the wet-chemical step in which aqueous OH⁻ breaks the Si-Br bond on post-halogen-etch silicon (modeled as the cluster Si(SiH$_{3}$)$_{3}$-Br) (1 further explicit water, etchant at 1 mol/L, direct path with no adduct) was studied in LC-ωPBE-D3(BJ)/SMD//B3LYP-D4 (remark: this method missed its lab check; the change with temperature is unreliable; rough, as its top isn't a saddle; with so few waters the barrier may be far off), where its log10 of the Eyring rate constant per bond (s⁻¹) at 80 °C and 1 M etchant equals 6.9.
Within DLPNO-CCSD(T)/CBS//B3LYP-D4 plus ωB97M-V/SMD solvation, the aqueous oxidation of the Si-Si bond of SiH(SiH3)F-SiH3 (a cluster model of silicon) by H2O2 with F⁻ (3 further explicit waters, etchant at 1 mol/L, its parts already together, multistep oxidation) (remark: this method missed its lab check; the change with temperature is unreliable) is found to have a log10 of the per-bond transition state theory rate in s⁻¹ at 80 °C with 1 M preformed etchant complex of 5.1.
Within LC-ωPBE-D3(BJ)/SMD//B3LYP-D4, H$_{3}$PO$_{4}$-mediated hydrolytic cleavage of the Si–H bond of Si(OH)$_{3}$-H in water (3 further explicit waters, etchant at 1 mol/L, associative path) (remark: this method missed its lab check; the change with temperature is unreliable) is found to have a log10 of the Eyring rate constant per bond (s⁻¹) at 80 °C and 1 M etchant of -3.6 and a log10 of the Eyring rate constant per bond (s⁻¹) at 160 °C and 1 M etchant of -2.4.
Within PBE0-D3(BJ)/SMD//B3LYP-D4, Hf-O bond breaking by H2O in the water-solvated HfF$_{3}$-OHf(OH)$_{3}$ cluster model of HfO$_{2}$ (3 further explicit waters, in pure water, hydrolysis) (remark: this method missed its lab check; the change with temperature is unreliable; the metal has fewer neighbors than in many solids, so may react far more easily than its film; the metal may hold too few waters; ωB97M-V's barriers on metals are below measured ones; forms with a further bridge, which can be much lower, were left out) is found to have a log10 of the Eyring rate constant per bond (s⁻¹) in pure water at 80 °C of 4.3 and a log10 of the Eyring rate constant per bond (s⁻¹) in pure water at 160 °C of 5.9.
the attack of H$_{3}$PO$_{4}$(aq) that breaks the Si–N bond of Si(OH)$_{3}$-NHSiH$_{3}$ (a cluster representing silicon nitride) (1 further explicit water, etchant at 1 mol/L, associative path) was studied in ωB97M-V/C-PCM//B3LYP-D4 (remark: this method missed its lab check; the change with temperature is unreliable; ωB97M-V's Si-N barriers are far below those from measured etch rates), where its log10 of the Eyring rate constant per bond (s⁻¹) at 80 °C and 1 M etchant equals 5.6 and its log10 of the Eyring rate constant per bond (s⁻¹) at 160 °C and 1 M etchant equals 5.0.
Sc-N bond breaking by H2O in the water-solvated ScF$_{2}$(H$_{2}$O)-NHSc(OH)$_{2}$(H$_{2}$O) cluster model of ScN (3 further explicit waters, in pure water, hydrolysis) was studied in LC-ωPBE-D3(BJ)/SMD//B3LYP-D4 (remark: this method missed its lab check; the change with temperature is unreliable; the metal has fewer neighbors than in many solids, so may react far more easily than its film; the metal may hold too few waters; ωB97M-V's barriers on metals are below measured ones; forms with a further bridge, which can be much lower, were left out), where its log10 of the Eyring rate constant per bond (s⁻¹) in pure water at 80 °C equals 6.2 and its log10 of the Eyring rate constant per bond (s⁻¹) in pure water at 160 °C equals 7.5.
the solution-phase hydrolysis, assisted by acetic acid, of the Si-N bond of Si(OH)$_{3}$-N(SiH$_{3}$)$_{2}$ as a cluster model of silicon nitride (3 further explicit waters, etchant at 1 mol/L, associative path) was studied in ωB97M-V/C-PCM//B3LYP-D4 (remark: this method missed its lab check; the change with temperature is unreliable; ωB97M-V's Si-N barriers are far below those from measured etch rates), where its log10 of the Eyring rate constant per bond (s⁻¹) at 80 °C and 1 M etchant equals -1.2.
Within DLPNO-CCSD(T)/CBS//B3LYP-D4 plus ωB97M-V/SMD solvation, the reaction of the HF$_{2}$⁻ anion with SiF$_{3}$–OSi(OH)$_{3}$ (model compound for SiO$_{2}$) that cleaves the Si–O linkage in water (no further explicit waters, etchant at 1 mol/L, associative path) (remark: this method missed its lab check; the change with temperature is unreliable; with so few waters the barrier may be far off) is found to have a log10 of the Eyring rate constant per bond (s⁻¹) at 80 °C and 1 M etchant of 2.9.
the Si–H bond-breaking reaction of the model silicon cluster SiH(SiH$_{3}$)$_{2}$-H with HF$_{2}$⁻ in water (1 further explicit water, etchant at 1 mol/L, associative path) was studied in LC-ωPBE-D3(BJ)/SMD//B3LYP-D4 (remark: this method missed its lab check; the change with temperature is unreliable; rough, as its top isn't a saddle; with so few waters the barrier may be far off), where its log10 of the Eyring rate constant per bond (s⁻¹) at 80 °C and 1 M etchant equals -1.0.
the aqueous cleavage of the Si-N bond of Si(SiH3)2(NH2)-NHSiH3 (a cluster model of silicon-rich nitride) by water (3 further explicit waters, in pure water, associative path) was studied in LC-ωPBE-D3(BJ)/SMD//B3LYP-D4 (remark: this method missed its lab check; the change with temperature is unreliable; ωB97M-V's Si-N barriers are far below those from measured etch rates), where its log10 of the Eyring rate constant per bond (s⁻¹) in pure water at 80 °C equals 0.7 and its log10 of the Eyring rate constant per bond (s⁻¹) in pure water at 160 °C equals 1.3.
Within LC-ωPBE-D3(BJ)/SMD//B3LYP-D4, HF-induced splitting of Ga(NH$_{2}$)$_{2}$(NH$_{3}$)-NHGa(NH$_{2}$)$_{2}$(NH$_{3}$) (GaN model cluster) at its Ga–N bond under aqueous conditions (3 further explicit waters, etchant at 1 mol/L, a path on which the metal first binds the new group) (remark: this method missed its lab check; the change with temperature is unreliable; the metal has fewer neighbors than in many solids, so may react far more easily than its film; the metal may hold too few waters; ωB97M-V's barriers on metals are below measured ones; forms with a further bridge, which can be much lower, were left out) is found to have a log10 of the Eyring rate constant per bond (s⁻¹) at 80 °C and 1 M etchant of 2.5.
Within DLPNO-CCSD(T)/CBS//B3LYP-D4 plus ωB97M-V/SMD solvation, the aqueous cleavage of the Si-N bond of Si(NH2)2(OH)-NH2 (a cluster model of silicon nitride) by HO2⁻ (keeping its O-O bond) (3 further explicit waters, etchant at 1 mol/L, associative path) (remark: this method missed its lab check; the change with temperature is unreliable; ωB97M-V's Si-N barriers are far below those from measured etch rates) is found to have a log10 of the Eyring rate constant per bond (s⁻¹) at 80 °C and 1 M etchant of 5.4.